HgAl2S4 (Fd-3m): calculated and measured properties

### Density
| source | value | notes |
|---|---|---|
| measured | 4.68 g/cm³ | spinel, metastable high-pressure phase, X-ray density |
| GGA-PBEsol | 4.686 g/cm³ | calculated |
| GGA-PBE | 4.524 g/cm³ | calculated |
| HSE | 4.65 g/cm³ | calculated |
| r²SCAN+rVV10 | 4.67 g/cm³ | calculated |
| r²SCAN | 4.63 g/cm³ | calculated |

### Lattice constant a
| source | value | notes |
|---|---|---|
| measured | 10.28 Å | spinel, metastable high-pressure phase |
| GGA-PBEsol | 10.28 Å | calculated |
| GGA-PBE | 10.4 Å | calculated |